Calculated properties

compound, case, theory, remark, thermochemical threshold at 0 K [eV]
formation of the MoHCl⁺/H⁻ ion pair (cation rearranged) in electron collisions with free MoH2Cl molecules, -, CCSD(T)//ωB97X-D3(BJ), not checked against measurements, 9.82
gas-phase dissociative electron attachment e⁻ + AcOMe → CH3OCO + CH3⁻, parent molecule: methyl acetate, B2GP-PLYP-D3(BJ)//ωB97X-D3(BJ), not checked against measurements, 3.98
gas-phase reaction e + MnCl(CO)5 → CO⁺ + MnCl(CO)4 + 2e, -, r2SCAN-D4//ωB97X-D3(BJ), not checked against measurements, 15.13
gas-phase dissociative electron attachment e⁻ + SnMe2(OH) → SnMe(OH)⁻ + CH3, -, r2SCAN-D4//ωB97X-D3(BJ), not checked against measurements, 0.49
Cl⁻ + NH⁺ ion-pair channel of gas-phase NHCl under electron impact, -, ωB97M-V//ωB97X-D3(BJ), not checked against measurements; a ground state's spin is unsure, 12.55
the gas-phase ion-pair formation e⁻ + AlH2(OiPr) → AlH(OiPr)⁺ + H⁻ + e⁻, -, PBE0-D3(BJ)//ωB97X-D3(BJ), not checked against measurements, 9.57
the gas-phase dissociative electron attachment e⁻ + CoClBr → CoBr + Cl⁻, -, PBE0-D3(BJ)//ωB97X-D3(BJ), not checked against measurements, 0.67
gas-phase ion-pair formation e⁻ + c-C3F6O → C2F3O⁺ (SMILES F[C]1OC1(F)F) (rearranged) + CF3⁻ + e⁻, parent molecule: hexafluoropropylene oxide, r2SCAN-D4//ωB97X-D3(BJ), not checked against measurements, 10.33
gas-phase dissociative electron attachment e⁻ + SnMe3(SiH3) → SnMe2(SiH3) + CH3⁻, -, CCSD(T)//ωB97X-D3(BJ), not checked against measurements, 2.87
gas-phase dissociative ionization e⁻ + BMe2Cl → BMeCl⁺ + CH3 + 2 e⁻, -, r2SCAN-D4//ωB97X-D3(BJ), not checked against measurements, 10.92
the gas-phase dissociative ionization e⁻ + Sb(OH)2 → Sb(OH) + OH⁺ + 2 e⁻, -, B2GP-PLYP-D3(BJ)//ωB97X-D3(BJ), not checked against measurements, 16.31
SnCl3 + Cl⁺ + 2e⁻ channel in the electron ionization of gas-phase SnCl4, -, B2GP-PLYP-D3(BJ)//ωB97X-D3(BJ), not checked against measurements, 16.37
gas-phase ion-pair formation e⁻ + SiMe2Et → SiMeEt⁺ + CH3⁻ + e⁻, -, CCSD(T)//ωB97X-D3(BJ), not checked against measurements, 10.32
gas-phase dissociative electron attachment e⁻ + RuMe2 → RuMe + CH3⁻, -, ωB97M-V//ωB97X-D3(BJ), not checked against measurements, 2.25
the gas-phase dissociative electron attachment e⁻ + Hacac → CH3C(OH)CHCO⁻ (rearranged) + CH3, parent molecule: acetylacetone (enol), CCSD(T)//ωB97X-D3(BJ), not checked against measurements, 0.97
Cl⁻ + Si(SiH3)Cl2⁺ ion-pair channel of gas-phase Si(SiH3)Cl3 under electron impact, -, B2GP-PLYP-D3(BJ)//ωB97X-D3(BJ), not checked against measurements, 8.25
gas-phase DEA reaction Si(SiH3)F3 + e⁻ → Si(SiH3)F2 + F⁻, -, ωB97M-V//ωB97X-D3(BJ), not checked against measurements, 3.49
neutral loss of NH2 on electron ionization of gaseous Nb(NH2)3 (products: Nb(NH2)2⁺ + NH2 + 2 e⁻), -, B2GP-PLYP-D3(BJ)//ωB97X-D3(BJ), not checked against measurements, 10.21
gas-phase DEA reaction SeOF + e⁻ → SeF + O⁻, -, CCSD(T)//ωB97X-D3(BJ), not checked against measurements, 2.94
gas-phase dissociative ionization e⁻ + TiCpCl → TiCl⁺ + Cp + 2 e⁻, -, PBE0-D3(BJ)//ωB97X-D3(BJ), not checked against measurements, 11.58
gas-phase reaction e + WCl(NH2) → NH2⁺ + WCl + 2e, -, r2SCAN-D4//ωB97X-D3(BJ), not checked against measurements; a ground state's spin is unsure, 15.16
gas-phase dissociative electron attachment e⁻ + Rh(allyl)2 → Rh(allyl)⁻ + allyl, -, B2GP-PLYP-D3(BJ)//ωB97X-D3(BJ), not checked against measurements, 2.32
gas-phase dissociative electron attachment e⁻ + InMeI2 → InMeI + I⁻, -, r2SCAN-D4//ωB97X-D3(BJ), not checked against measurements, -0.23
the gas-phase dissociative ionization e⁻ + Fe(CO)4(NCMe) → Fe(CO)4⁺ + MeCN + 2 e⁻, NCMe: acetonitrile, PBE0-D3(BJ)//ωB97X-D3(BJ), not checked against measurements; the double hybrid and the other functionals disagree; a ground state's spin is unsure, 8.23
gas-phase electron-impact dissociative ionization GaF + e⁻ → F⁺ + Ga + 2e⁻, -, ωB97M-V//ωB97X-D3(BJ), not checked against measurements, 23.39
dissociative electron attachment to gas-phase SiH3(NH2) forming NH2⁻ and SiH3, -, r2SCAN-D4//ωB97X-D3(BJ), not checked against measurements, 3.52
dissociative electron attachment to gas-phase WO2(NH2) forming NH2⁻ and WO2, -, B2GP-PLYP-D3(BJ)//ωB97X-D3(BJ), not checked against measurements, 4.01
the gas-phase ion-pair formation e⁻ + SeO2Cl2 → SeOCl2⁺ + O⁻ + e⁻, -, ωB97M-V//ωB97X-D3(BJ), "not checked against measurements; unsure, as CCSD(T) disagrees", 11.39
gas-phase dissociative electron attachment e⁻ + WF5(OtBu) → WF5 + OtBu⁻, -, B2GP-PLYP-D3(BJ)//ωB97X-D3(BJ), not checked against measurements, 2.54
IrClBr + Cl⁺ + 2e⁻ channel in the electron ionization of gas-phase IrCl2Br, -, PBE0-D3(BJ)//ωB97X-D3(BJ), not checked against measurements, 15.60
gas-phase reaction e + Ni(CO)2(NH3) → CO⁺ + Ni(CO)(NH3) + 2e, -, B2GP-PLYP-D3(BJ)//ωB97X-D3(BJ), not checked against measurements, 15.42
gas-phase dissociative ionization e⁻ + GaMe2(NHtBu) → GaMe2⁺ + NHtBu + 2 e⁻, -, PBE0-D3(BJ)//ωB97X-D3(BJ), not checked against measurements, 9.46